Calculated properties

[GGA-PBEsol] vanadium gallium germanide V5GaGe2 in C2/c, neutral Ge-on-vanadium antisite (Ge_V) (6-fold site), 32-atom cell: density of states within about 0.4 eV of the Fermi level = 0.816 states/eV per atom
[HSE] yttrium manganese silicide Y2MnSi2 in C2/m, neutral Si-on-Mn antisite (SiMn), 30-atom cell, from the pure elements (remark: doubtful: it includes the strain energy of another functional's geometry): defect formation energy = 0.69 eV
[GGA-PBEsol] iron aluminum silicide Fe5Al2Si in Fmmm, In-for-Si substitution (InSi), 1 in 4 (remark: doubtful): substitution energy = 3.41 eV
[SevenNet-l3i5 (machine-learned potential)] ordered Mg1.5Cd0.5SnO4 in Pm: transverse speed of sound in a polycrystal = 3.344 km/s, elastic Debye temperature = 483.7 K
[r²SCAN+D3(BJ)] As4S3O in P1 (remark: doubtful: the cell and its end members may not have kept one structure): energy of mixing from AsS and AsO in the C2/m structure = 19.49 meV/atom
[MEAM (force field)] Co5NiAl6 in P2/m: volume = 11.7 Å³ per atom
[GGA-PBEsol] Mg2TiIr5B2 in P4/mbm, Zr substituting for Ti, 1 in 4: substitution energy = 0.82 eV
[r²SCAN+D3(BJ)-ATM] CuZn3Ga intermetallic in Cmcm, (100)-oriented surface, 6.4 Å film (remark: doubtful): density of states within about 0.2 eV of the Fermi level = 0.367 states/eV per atom